Calculated properties

Within r2SCAN+rVV10, YAu3P2 in C2/m, No. 12 is found to have a density of 9.30 g/cm³, an energy above competing phases of 311 meV/atom, a cohesive energy of 4.17 eV/atom and a states at Fermi level of 0.47 per eV per atom.
Within r²SCAN, GdCu2InCr8S16 in R3m, No. 160 is found to have a volume of 18.7 Å³ per atom.
Within r2SCAN+U+rVV10, Mn2SnSiO6 in P-1, No. 2 is found to have a largest atomic moment of 4.10 μB, a magnetisation of 0.00 T and a lead of parallel spins over the best other order of -46 meV per magnetic atom.
SrCoN in Cmcm, No. 63 was studied in r²SCAN, where its net magnetic moment equals 0.00 μB per atom.
BeB2C2 in Cc, No. 9 was studied in r²SCAN, where its bulk modulus equals 184 GPa.
InTiO in P-1, No. 2 was studied in r²SCAN, where its formation energy equals -1.82 eV per atom.
Mn2VI6 in Pnnm, No. 58 was studied in r2SCAN+U+rVV10, where its shear modulus equals 13 GPa and its Young's modulus equals 34 GPa.
Within r2SCAN+rVV10, Cu5InTe4 in P4/mmm, No. 123 is found to have a formation energy of 0.04 eV per atom.
W5Si3-type Cr5Si3 (double counting: fixed, bands: pbesol, kelvin: 600) was studied in PBEsol+DMFT at 600 K with a fixed double counting, paramagnetic, where its paramagnet's gap by DMFT equals 0.0 eV, its mass enhancement by DMFT equals 1.65, its electronic heat capacity coefficient γ by DMFT, per formula unit equals 29.1 mJ/(mol K²), its paramagnet's largest lasting local moment along one axis by DMFT equals 0.64 μB and its largest instantaneous local moment along one axis by DMFT equals 2.13 μB. Experiment gives Cr5Si3 (I4/mcm) a band gap of 0 eV (metallic, no gap).
ThCo2 in I41/amd was studied in r²SCAN (remark: the magnetic order is undecided), where its net magnetic moment equals 0.00 μB per atom.
Within r²SCAN, Co2HfO6 in P-31m, No. 162 is found to have a bulk modulus of 245 GPa.
Within r2SCAN+U+rVV10, LiNi3O6 in C2/m, No. 12 is found to have a shear modulus of 54 GPa and a Young's modulus of 135 GPa.